Simulation summary

| formula | symmetry | case | method | remark | result |
|---|---|---|---|---|---|
| amorphous In-Ga-Zn-O (In:Ga:Zn = 10:1:1) | - | In atom (neighbours O at 2.13, 2.17, 2.27 and 2.34 Å; H at 1.84 and 1.87 Å; nearest metal In at 2.96 Å; 1.81 Å from the defect) at an O vacancy holding two H (charge 0; as two H on metals; the missing O was bonded to 2 In and 1 Ga; nearest metals In at 1.8 Å, In at 2.1 Å, Ga at 2.9 Å, In at 3.2 Å and In at 3.5 Å) | r2SCAN | such values missed their lab check, which had only other elements; a learned potential made the glass | nuclear quadrupole interaction constant C_Q(¹¹⁵In) -234 MHz; asymmetry parameter η of the electric field gradient tensor 0.23 |
| 4H-SiC | P63mc | P on Si's site next to Sc on Si's site, in its lowest form at each charge | HSE06 | not checked against measurements | defect relaxation volume in charge state +1 at EF = E_VBM 6.3 Å3; trace of the relaxation volume tensor for q = +1, EF at the CBM 6.7 Å3; dΔE_f/dε for (001) in-plane biaxial strain (positive in tension), q = +1, εF = 0 at the VBM -256 meV/%; rate of change of the formation energy with uniaxial-stress tensile strain along [100], q = +1, Fermi energy at the valence band edge, lowest value over orientations -123 meV/%; formation energy change per unit tensile strain under [100] uniaxial stress, highest value over orientations, q = +1, EF at the valence band maximum -84 meV/% |
| Os2Al3 | I4/mmm | free-standing 2.2 nm thick (110) film, 10 atomic layers, 300 K, current along [1-10] | r2SCAN | not checked against measurements | ballistic conductance per unit width at E − EF = -0.2 eV 17.7 G₀/nm; ballistic conductance per unit width at E − EF = -0.1 eV 16.1 G₀/nm; ballistic conductance per unit width at E − EF = +0.1 eV 11.2 G₀/nm; ballistic conductance per unit width at E − EF = +0.2 eV 10.1 G₀/nm |
| N vacancy with 2 H atoms added near the interface between Si3N4 and the polar faces of GaN | - | interface 2, GaN (000-1) (N face)/amorphous Si3N4, d = 1.4 Å into the Si3N4 | HISS | one site in one model; the passivant doesn't stay bonded at the defect; not checked against measurements | E_bind (positive = bound) referenced to 2 H atoms in vacuum, EF = EV of GaN 10.23 eV |
| zircon-type HfSiO4 | - | Si_Hf-P_Si associate, q = -1, point group C1 | RPBE at r²SCAN's lattice | - | average distance between the defect P atom and 4 neighboring O atoms 1.549 Å |
| rock-salt MgO | - | point defect Zn_Mg, overall spin moment 1 μB when the defect charge is +1, 0 μB when it is 0 | DD-r²SCAN | - | (+/0) donor level above the valence band 0.80 eV; (+/0) donor level below the conduction band 7.83 eV |
| CHCCHCHO* on Pt(111) | - | - | optB88-vdW//rev-vdW-DF2 | the same calculation in rev-vdW-DF2 missed its lab check | formation energy w.r.t. CH4(g) + H2O(g) + H2(g) 4.96 eV |
| monoclinic ZrO2 | P2_1/c | Sr_Zr-F_O associate, charge 0, spin 1/2, on the O site with 3 Zr at a mean 2.09 Å, about C1 symmetry, nucleus: Zr with 7 O at 1.99 to 2.37 Å, 2.12 Å from the atom with the most spin | r²SCAN on HSE06 geometries | this charge is never the stable one | ⁹¹Zr nuclear quadrupole coupling constant (NQCC) -44.2 MHz; net unpaired spin inside the atomic Voronoi polyhedron -0.013 electrons |
| aqueous Zn-S scission with HCl as the etching species (Zn(OH)(H2O)2-SH cluster for ZnS) | - | pathway via initial coordination of the entering group to the metal, an alternative to the lowest one located, 3 additional explicit waters, preassembled etchant at 1 mol/L | LC-ωPBE-D3(BJ)/SMD//B3LYP-D4 | this method missed its lab check; the metal has fewer neighbors than in many solids, so may react far more easily than its film; the metal may hold too few waters; ωB97M-V's barriers on metals are below measured ones | Gibbs free energy barrier at 25 °C (largest rise from the reactants or any preceding minimum) 68.7 kJ/mol |
| HfO2 in the monoclinic P21/c phase with Y on 12.5% of the cation sites, charge-compensating O vacancies on 3.12% of the O sites and the dopants clustered together on neighbouring sites | - | Hf28Y4O62 supercell, cell shape and volume relaxed to zero stress | r²SCAN+rVV10 | not checked against measurements | energy relative to the polar o-phase (Pca2_1) -24.9 meV per formula unit |
| interstitial carbon near the interface of SiO2 on Si3N4 | - | 1.3 Å into the amorphous SiO2 from interface 2, bonded to 1 N + 1 O + 1 Si at charge +2, bonded to 1 O + 2 Si at charge -2, Fermi level at the VBM of amorphous Si3N4, against graphite | HSE06 | one site in one model; the defect moves or rebonds away from this site; not checked against measurements | defect formation energy in charge state 0 2.66 eV |
| a-InZnO (In:Zn = 2:1) | - | In atom (with a share of the trapped electrons; neighbours O at 2.08, 2.25, 2.36 and 2.49 Å; nearest metal Zn at 2.76 Å; 1.8 Å from the defect) at an O vacancy with one H 4.4 Å away (charge -1; as H on metal; the missing O was bonded to 2 In and 2 Zn; the metals nearest to the vacant site are In at 1.8 Å, In at 2.0 Å, Zn at 2.2 Å, Zn at 3.2 Å and In at 3.5 Å) | LAK ΔSCF on r²SCAN geometries | not checked against measurements; a learned potential made the glass; the structure isn't a minimum in HSE06; it may ionize in a larger cell; metals trap two of the electrons, and in HSE06 such forms are almost never as stable as charge +1; without the cell's charged background, about 0.2 eV higher per unit of positive charge | In 3d XPS binding energy shift vs. the mean over In atoms in the defect-free film -0.31 eV |
| bixbyite In2O3 | Ia-3 | Mo on In's site next to N on O's site, charge +2, C1 symmetry, local vibrational mode: the 2nd highest of 4 found about its light atoms, mostly of atoms other than the defect's N | PBEsol at r²SCAN's lattice | its lab check passed, but had no case like this | harmonic vibrational wavenumber 652 cm-1 |
| H-decorated O vacancy near the interface of amorphous ZrO2 on amorphous Al2O3 | - | z = 0.6 Å into amorphous ZrO2, with z = 0 at interface 1 | r2SCAN | one site in one model; shallow levels aren't counted; the passivant doesn't stay bonded at the defect; a nearby site is lower; a lower state of another sort isn't counted; includes a wider rearrangement of the stack; its depth differs with its charge | energetically favored charge state with the Fermi level at the top of the valence band of amorphous ZrO2 3 e; stable charge state at the CBM of amorphous ZrO2 0.00 e |
| the intermediate in the aqueous cleavage of the Ge-O bond of GeH3-OH by OH⁻ | - | 3 further explicit waters, etchant at 1 mol/L, associative path; at this point: adduct | ωB97M-V/SMD//B3LYP-D4 | - | WBI of the Ge–O bond to the leaving group 0.44; intrinsic atomic orbital (IAO) charge on the Ge center 0.79 e; IAO-derived partial atomic charge on the O being displaced -0.93 e |
| AlH2Cl* → AlH2* + Cl* on the Al-terminated D0₂₃ ZrAl3(110) surface | - | - | harmonic transition-state theory on optB88-vdW//rev-vdW-DF2 | the same calculation in rev-vdW-DF2 missed its lab check on barriers | 200 °C forward rate constant, log10(k/s⁻¹) 9.4; 300 °C forward rate constant, log10(k/s⁻¹) 10.0; 400 °C forward rate constant, log10(k/s⁻¹) 10.4; log10 of the reverse rate constant in s⁻¹ at 300 °C, per site at unit coverages 11.1; log10 of the reactive sticking coefficient at 300 °C 0.0 |
| alpha-Al2O3 | R-3c | point defect Ir_i, charge 0, spin 1/2, about C1 symmetry, nucleus: O with 3 Al at 1.84 to 1.88 Å and 1 Ir at 2.01 Å, 2.01 Å from the atom with the most spin | DD-PBE0 on HSE06 geometries | this charge is never the stable one | ¹⁷O A_iso -28.0 MHz; uniaxial hyperfine constant b of the oxygen-17 nucleus (A∥ = a + 2b) -10.7 MHz; ¹⁷O NQCC -3.97 MHz; net unpaired spin inside the atomic Voronoi polyhedron 0.055 electrons |
| Sc-V co-doped Pbcn Hf0.5Zr0.5O2 (9.38 cat.% Sc, 9.38 cat.% V) | - | fully relaxed Hf13Zr13Sc3V3O64 supercell, one special quasi-random structure | HSE06 on r²SCAN+rVV10 geometries | not checked against measurements | calculated E_gap (counting any defect levels) 3.64 eV |
| fluorinated (001) surface of monoclinic HfO2 with a bridging F coverage of 7.6 nm⁻² | - | Si atom (bonded to 4 F, and to O of the surface) of intact adsorbed SiF4, adsorbed at an areal density of 0.95/nm² | HSE06 ΔSCF on r²SCAN+rVV10 geometries | not checked against measurements; one of several forms of this termination; the surface is metastable, as it has a lower form; at best metastable, as a reacted form is lower | Si 2p3/2 XPS peak shift in binding energy, referenced to Si with 4 bonded F neighbours in SiF4 vapour -2.04 eV |
| orthorhombic Lu2Ni2Al | Immm | (010) single crystal, transport along [100], fully diffuse surface scattering (p = 0) | r²SCAN + a Boltzmann size-effect model | not checked against measurements; its bulk resistivity comes from a calculation that missed its lab check | ρ(295 K) of a square wire, w = h = 5 nm 19.3 μΩ-cm; ρ(295 K) of a square wire, w = h = 10 nm 14.9 μΩ-cm; ρ(295 K) of a square wire, w = h = 20 nm 12.6 μΩ-cm |
| N2O on 2×1-reconstructed Si0.5Ge0.5(100) with both atoms of each dimer capped by one Cl | - | undissociated, 0.82 molecules/nm² | HSE06-D3//r²SCAN+rVV10 | not checked against measurements; one random arrangement of the alloy; at best metastable, as a reacted form is lower in r2SCAN+rVV10 | adsorption energy (negative if bound) -0.17 eV |
| cubic CoSi2 | Fm-3m | C1 (fluorite) structure, fully relaxed tensile deformation in the [211] direction | r2SCAN | past the first instability in r2SCAN | true stress in tension at 17.5% strain 26.3 GPa; true stress in tension at 20% strain 29.6 GPa; true stress in tension at 22.5% strain 31.9 GPa; true stress in tension at 25% strain 32.6 GPa; true stress in tension at 26.2% strain 32.2 GPa; true stress in tension at 27.5% strain 29.8 GPa |
| dissociation of adsorbed TaCl5 into adsorbed TaCl4 and Cl on the Ta-covered, Al-terminated Al3Ta(110) surface (17.9 Ta nm⁻²) | - | A = 1.4 nm² | harmonic transition-state theory on r²SCAN+rVV10//rev-vdW-DF2 | the same calculation in rev-vdW-DF2 missed its lab check on clean surfaces' barriers; may be too fast, as any rise to the separated fragments isn't counted; further bonds break past the saddle | log10 of the reactive sticking coefficient at 300 °C 0.0 |
| c-BN | - | Cu on B's site, net spin 3 μB at charge +1 and 2 μB at charge 0 | DD-r²SCAN | - | configuration coordinate displacement ΔQ for the +1/0 transition 0.68 amu^½ Å; max. atomic displacement, +1/0 0.06 Å |